Calculated properties

| crystal | symmetry | method | E_mix (ref. ZnTe and ZnSe, both F-43m) [meV/atom] |
|---|---|---|---|
| ordered ZnTe0.5Se0.5 | P-4m2, No. 115 | Stillinger-Weber (force field) | 16.91 |